First-principles data

Formula & Space group & System & Functional & Remark & Result \\
\hline
YRu$_{2}$Cu$_{2}$C & P4/mmm & - & HSE06 hybrid DFT & - & density of electronic states g(E) within roughly 0.2 eV on either side of the Fermi level 0.427 states/eV per atom; G$_{VRH}$ 59.61 GPa; Hill Young's modulus E$_{H}$ 161.2 GPa; C$_{11}$ 380.2 GPa; C$_{12}$ 88.72 GPa; C$_{13}$ 121.3 GPa \\
AgCu & Pm-3m & on the lattice of PdCu & HSE06 hybrid DFT & - & density of electronic states g(E) within roughly 0.2 eV on either side of the Fermi level 0.230 states/eV per atom; avg. Fermi velocity v$_{F}$ 15.46 10⁵ m/s \\
Co$_{2}$PdSn$_{4}$ & R-3m & +2.25% biaxial strain in the (0001) plane, other dimensions held & MGGAC & - & density of electronic states g(E) within roughly 0.2 eV on either side of the Fermi level 0.614 states/eV per atom \\
Ta$_{2}$Si$_{3}$C$_{5}$ & P3m1 & -2.25% uniaxial strain along [0001], other dimensions held & HSE06 hybrid DFT & - & density of electronic states g(E) within roughly 0.2 eV on either side of the Fermi level 0.230 states/eV per atom; strain-induced change in total energy 7.908 meV/atom; uniaxial stress (+ tensile, − compressive) -9.614 GPa \\
ZrPdAuSn & F-43m & on the lattice of ZrPdCuSn & HSE12s & - & density of electronic states g(E) within roughly 0.2 eV on either side of the Fermi level 0.277 states/eV per atom \\
NaAu$_{2}$Cl$_{3}$ & I4/mmm & on the lattice of NaAg2Cl3 & r2SCAN+D3(BJ) & - & density of electronic states g(E) within roughly 0.2 eV on either side of the Fermi level 0.134 states/eV per atom \\
CeFeGe$_{3}$ & I4mm & -2% uniaxial strain along [001] & HSE06 hybrid DFT & - & density of electronic states g(E) within roughly 0.2 eV on either side of the Fermi level 0.338 states/eV per atom; strain-induced change in total energy 3.527 meV/atom; uniaxial stress (+ tensile, − compressive) -3.252 GPa \\
Hf2TiMnAl3 & P6mm & +2% uniaxial strain along [11-20], other dimensions held & r2SCAN meta-GGA & doubtful & density of electronic states g(E) within roughly 0.2 eV on either side of the Fermi level 0.452 states/eV per atom; spin polarization near the Fermi level 36.55 %; maximum site-projected spin moment 3.466 μB; strain-induced change in total energy 4.117 meV/atom; uniaxial stress (+ tensile, − compressive) 3.723 GPa \\